At the PBEsol level, HfTi2N3 (space group P-3m1) shows a lowest optical phonon at the zone centre (negative if imaginary) of 148.5 cm⁻¹.

According to r2SCAN+D3(BJ), Mg4I5Br3 (space group Cm) has a mean spacing of the layers of 6.768 Å.

At the PBE level, the (0001) surface of TiC (space group P63/mmc) (8.6 Å film) shows a surface energy of 1.70 J/m2. In the lab, TiC (Fm-3m) shows a mean surface energy of 1.19 J/m² (face).

At the rSCAN level, ZrNbO4 (space group P-4m2) (remark: doubtful) shows a density of states within about 0.4 eV of the Fermi level of 0.500 states/eV per atom.

According to PBE, Pd2In3 (0001) (space group P-3m1) (d_slab = 11.3 Å) has a surface energy of 0.85 J/m2.

According to PBEsol, Li2ClBr (11-20) (space group P3m1) (d_slab = 12.0 Å) has an ionization energy of 7.19 eV.

At the PBE0@PBE level, Si-site Sn (site 4 of 4) in GeSi2N4 (space group Pm) (substitution level 1/8) shows a computed widest gap near the Fermi level of 5.133 eV and a computed gap between filled and empty levels of 5.133 eV.

At the LDA level, an atomically thin sheet of ScVTe10 (space group Amm2) (1L) shows a computed band gap of 0.00 eV.